Simulation summary

| formula | space group | case | theory | remark | result |
|---|---|---|---|---|---|
| K2Zr(BO3)2 | No. 166 | O_i | r²SCAN with HSE06 band edges | - | donor level (0/1+) above Ev 0.21 eV; donor level (0/1+) below Ec 5.08 eV; transition level (2-/0) above Ev 2.33 eV; transition level (2-/0) below Ec 2.96 eV |
| strontium hexaluminate (SrAl12O19) | No. 194 | (10-10) surface plane, terminated by Sr (out of SrAl6O2) over O, a half-occupied layer of O, Al6O2 (out of SrAl6O2) and 2 O, from the bulk band edges | hybrid DFT (HSE06) | - | electron affinity (EA) 0.60 eV |
| Zn3BeSe4 | No. 215 | Se_i | r²SCAN with HSE06 band edges | - | double donor level (1+/2+) above Ev 0.24 eV; double donor level (1+/2+) below Ec 2.74 eV; donor level (0/1+) above Ev 0.47 eV; donor level (0/1+) below Ec 2.52 eV; transition level (2-/0) above Ev 2.49 eV; transition level (2-/0) below Ec 0.49 eV |
| silicon(IV) selenide (SiSe2) | No. 14 | Br_Se, 4e (0.28, 0.03, 0.62), under optimal growth conditions for forming this defect | r²SCAN+rVV10 with HSE06 band edges | - | ΔHf (EF = E_VBM + Eg/2) 1.19 eV |
| TlVO(SO4)2 | No. 19 | Cl_O, Wyck. 4a, frac. coords. 0.21 0.23 0.62, most defect-favoring growth limit | r²SCAN with HSE06 band edges | further charges may be stable | ΔHf (EF = E_VBM + Eg/2) 1.20 eV |
| chalcopyrite CuGaSe2 | I-42d | interstitial Ga | r²SCAN with HSE06 band edges | - | number of unpaired electrons per defect of charge +2 1; number of unpaired electrons per defect of charge +1 0.00 |
| Zn4O(AsO4)2 | No. 14 | As_Zn, 4e (0.4, 0.02, 0.85), under optimal growth conditions for forming this defect | r²SCAN with HSE06 band edges | further charges may be stable | formation energy at the VBM for charge state +1 -0.88 eV |
| ZnSn2F6 | No. 12 | - | r²SCAN+rVV10 | - | monolayer ionization energy 6.82 eV; electron affinity of an isolated layer 2.82 eV; vertical distance between the top and bottom atoms of a layer 2.30 Å; interlayer d-spacing of the bulk 4.48 Å; minimum interlayer atom–atom distance 2.89 Å |